Cu10Sn3 (P63/m) by r²SCAN -> crystallographic density Dx 9.15 g/cm3, energy above the convex hull of competing phases 30 meV/atom, cohesive energy of the solid 3.71 eV atom⁻¹, DOS at the Fermi level 0.22 per eV per atom [expt.: Cu10Sn3 (ζ-bronze, P63): density = 8.95 g/cm³ (directly measured density)]
Mg2PbSnP4 (I-4) by r²SCAN -> crystallographic density Dx 4.03 g/cm3, energy above the convex hull of competing phases 95 meV/atom, cohesive energy of the solid 3.20 eV atom⁻¹
Ti3SiO (Cmcm, No. 63) by r2SCAN+rVV10 -> crystallographic density Dx 4.84 g/cm3, energy above the convex hull of competing phases -14 meV/atom, cohesive energy of the solid 6.12 eV atom⁻¹, DOS at the Fermi level 0.38 per eV per atom
ReC4O4Cl (P21/c, No. 14) by r2SCAN+rVV10 -> crystallographic density Dx 3.46 g/cm3, energy above the convex hull of competing phases 166 meV/atom, cohesive energy of the solid 6.00 eV atom⁻¹
InY3Se6 (Cmc21, No. 36) by r2SCAN+rVV10 -> crystallographic density Dx 5.35 g/cm3, energy above the convex hull of competing phases 16 meV/atom, cohesive energy of the solid 4.99 eV atom⁻¹
Ag4Ba4Si2Te9 (Pbam, No. 55) by r²SCAN -> crystallographic density Dx 5.87 g/cm3, energy above the convex hull of competing phases -24 meV/atom, cohesive energy of the solid 3.61 eV atom⁻¹
CePbN (P4/nmm, No. 129) by r²SCAN -> crystallographic density Dx 8.84 g/cm3, energy above the convex hull of competing phases -35 meV/atom, cohesive energy of the solid 5.03 eV atom⁻¹, DOS at the Fermi level 0.32 per eV per atom
Mo2Eu2O7 pyrochlore by r²SCAN -> crystallographic density Dx 7.07 g/cm3, energy above the convex hull of competing phases 18 meV/atom, cohesive energy of the solid 5.91 eV atom⁻¹, DOS at the Fermi level 1.08 per eV per atom
Cu2MgSnTe4 (I-42m) by r2SCAN+rVV10 -> crystallographic density Dx 5.49 g/cm3, energy above the convex hull of competing phases 28 meV/atom, cohesive energy of the solid 3.30 eV atom⁻¹
Mn5Ba6O16 (Cmce, No. 64) by r2SCAN+U -> crystallographic density Dx 5.96 g/cm3, energy above the convex hull of competing phases -4 meV/atom
Zn2Pd3Ba (P6/mmm, No. 191) by r²SCAN -> crystallographic density Dx 8.57 g/cm3, energy above the convex hull of competing phases -57 meV/atom, cohesive energy of the solid 3.53 eV atom⁻¹, DOS at the Fermi level 0.28 per eV per atom
Fe9Zr2Hf (P3m1, No. 156) by r²SCAN -> crystallographic density Dx 8.43 g/cm3, energy above the convex hull of competing phases 18 meV/atom, cohesive energy of the solid 5.13 eV atom⁻¹, DOS at the Fermi level 0.43 per eV per atom
La2SrO4 (Fd-3m, No. 227) by r2SCAN+rVV10 -> crystallographic density Dx 5.24 g/cm3, energy above the convex hull of competing phases 98 meV/atom, cohesive energy of the solid 6.56 eV atom⁻¹
GaFe31 (Fm-3m, No. 225) by r²SCAN -> crystallographic density Dx 7.94 g/cm3, energy above the convex hull of competing phases 0 meV/atom, cohesive energy of the solid 4.62 eV atom⁻¹, DOS at the Fermi level 0.75 per eV per atom
BaCu2Se2 (Pnma) by r2SCAN+rVV10 -> crystallographic density Dx 6.59 g/cm3, energy above the convex hull of competing phases -6 meV/atom, cohesive energy of the solid 4.24 eV atom⁻¹
GdTiO3 (Pnma) by r2SCAN+U -> crystallographic density Dx 7.09 g/cm3, energy above the convex hull of competing phases -60 meV/atom
MgZn2-type Ni2U by r²SCAN -> crystallographic density Dx 13.78 g/cm3, energy above the convex hull of competing phases 30 meV/atom, DOS at the Fermi level 0.96 per eV per atom [expt.: density = 13.46 g/cm³ (C14)]
ZnBa3Ge2 (Pnma, No. 62) by r²SCAN -> crystallographic density Dx 5.04 g/cm3, energy above the convex hull of competing phases 48 meV/atom, cohesive energy of the solid 3.13 eV atom⁻¹, DOS at the Fermi level 0.08 per eV per atom
WVHf (Imma, No. 74) by r²SCAN -> crystallographic density Dx 13.38 g/cm3, energy above the convex hull of competing phases 1 meV/atom, cohesive energy of the solid 6.44 eV atom⁻¹, DOS at the Fermi level 1.33 per eV per atom
V2TaO6 (P42/mnm, No. 136) by r²SCAN -> crystallographic density Dx 6.64 g/cm3, energy above the convex hull of competing phases 8 meV/atom, cohesive energy of the solid 6.65 eV atom⁻¹, DOS at the Fermi level 0.33 per eV per atom
Ni5Lu (P6/mmm, No. 191) by r²SCAN -> crystallographic density Dx 10.02 g/cm3, energy above the convex hull of competing phases -17 meV/atom, cohesive energy of the solid 4.87 eV atom⁻¹, DOS at the Fermi level 0.72 per eV per atom
SnIr4Mg3 (Pmmm, No. 47) by r²SCAN -> crystallographic density Dx 13.08 g/cm3, energy above the convex hull of competing phases 49 meV/atom, cohesive energy of the solid 4.98 eV atom⁻¹, DOS at the Fermi level 0.28 per eV per atom
Ca3MgTe4 (Cmmm) by r²SCAN -> crystallographic density Dx 4.39 g/cm3, energy above the convex hull of competing phases 39 meV/atom, cohesive energy of the solid 3.80 eV atom⁻¹
RhAsO4 (I41md, No. 109) by r²SCAN -> crystallographic density Dx 6.70 g/cm3, energy above the convex hull of competing phases -7 meV/atom, cohesive energy of the solid 4.39 eV atom⁻¹
NiCu6Dy2Ba4O15 (Amm2, No. 38) by r²SCAN -> crystallographic density Dx 6.94 g/cm3, energy above the convex hull of competing phases 17 meV/atom
Zr3Gd4O12 (P-1, No. 2) by r2SCAN+rVV10 -> crystallographic density Dx 7.05 g/cm3, energy above the convex hull of competing phases -25 meV/atom, cohesive energy of the solid 7.46 eV atom⁻¹
MgHg2Cd2Se5 (I-4m2) by r2SCAN+rVV10 -> crystallographic density Dx 6.17 g/cm3, energy above the convex hull of competing phases 19 meV/atom, cohesive energy of the solid 2.61 eV atom⁻¹
CuTi3O (Cmcm, No. 63) by r2SCAN+rVV10 -> crystallographic density Dx 5.76 g/cm3, energy above the convex hull of competing phases 28 meV/atom, cohesive energy of the solid 5.62 eV atom⁻¹, DOS at the Fermi level 0.74 per eV per atom
Zr6GaN4 (Cmcm, No. 63) by GGA-PBEsol -> crystallographic density Dx 7.26 g/cm3, energy above the convex hull of competing phases 30 meV/atom, DOS at the Fermi level 0.40 per eV per atom
Zr6NiY17O36 (P1, No. 1) by r²SCAN -> crystallographic density Dx 5.15 g/cm3, energy above the convex hull of competing phases 107 meV/atom, cohesive energy of the solid 7.17 eV atom⁻¹
Sn3Be8PdSi4As16 (I-4, No. 82) by r²SCAN -> crystallographic density Dx 4.74 g/cm3, energy above the convex hull of competing phases 71 meV/atom, cohesive energy of the solid 3.61 eV atom⁻¹, DOS at the Fermi level 0.10 per eV per atom
Cu44Sr7As23 (Fm-3m, No. 225) by r²SCAN -> crystallographic density Dx 7.37 g/cm3, energy above the convex hull of competing phases 7 meV/atom, cohesive energy of the solid 3.66 eV atom⁻¹, DOS at the Fermi level 0.34 per eV per atom